Simulation summary

Q: What does DFT-r2SCAN give for a neutral Rh vacancy (site 1 of 2) in Rh4PdAl5 (P4/mmm) (40-atom cell)?
A: The mean radial shift ⟨Δr⟩ of the defect's first neighbours (negative if inward) is -0.072 Å and the maximum displacement of a host atom from its unrelaxed position is 0.074 Å.

Task: estimate the DFT-HSE06 result for a neutral vacancy on the H sublattice in LiCa₂TcH₆ (#225) (cell size N_atoms = 40).
Answer: mean radial shift ⟨Δr⟩ of the defect's first neighbours (negative if inward) -0.005 Å and maximum displacement of a host atom from its unrelaxed position 0.035 Å

Task: estimate the DFT-HSE06 result for the (0 0 1) surface plane of RhCo₃Ni₂Al₆ (#12) (t_film = 12.2 Å).
Answer: DOS within ~0.2 eV of E_F 0.216 states/eV per atom, spin polarization near the Fermi level 9.39 % and maximum site-projected spin moment 1.619 μB

Task: estimate the DFT-HSE06 result for a neutral N interstitial in Sc2TiZnN (P4/mmm) (30-atom cell, from the pure elements) (remark: doubtful: it includes the strain energy of another functional's geometry).
Answer: formation energy E_f -2.4 eV

Q: What does DFT-r2SCAN give for the (1 0 1) surface plane of Hf₅SnSb₂ (#140) (t_film = 10.0 Å)?
A: The DOS within ~0.2 eV of E_F is 0.729 states/eV per atom.

Task: estimate the r2SCAN+SOC result for the (11-20) surface plane of LaTlSSe (#160) (t_film = 4.3 Å) (remark: doubtful: it includes the strain energy of another functional's geometry).
Answer: surface energy 0.5 J/m^2

Q: What does PET-OMat-S (machine-learned potential) give for K4Cu2AsSb (Amm2)?
A: The volume per atom is 31 Å³/atom.

Q: What does AM05 give for Rb₂TeBr₃ClI₂ (#8) (remark: doubtful)?
A: The effective mass of electrons is 0.57 m₀.

Q: What does HSEsol give for ordered MoAs₀.₂₅P₀.₇₅ (#6)?
A: The theoretical band gap E_g is 0.0 eV.

Q: What does DFT-r2SCAN give for Ti₂VAu (#123)?
A: The DOS within ~0.4 eV of E_F is 1.104 states/eV per atom.

Task: estimate the DFT-r2SCAN result for Sc₂Pt₄ZnSi₃ (#115).
Answer: DOS within ~0.4 eV of E_F 0.519 states/eV per atom

Q: What does HSEsol give for AuCuSn₃ (#2)?
A: The DOS within ~0.2 eV of E_F is 0.361 states/eV per atom.